Q: What does r2SCAN+D3(BJ) give for HfZrTi2Se2Te6 (Pm) ((2,2) superlattice)?
A: The mean interatomic distance between zirconium and its 6 nearest neighbouring atoms is 2.842 Å and the mean interatomic distance between hafnium and its 6 nearest neighbouring atoms is 2.819 Å.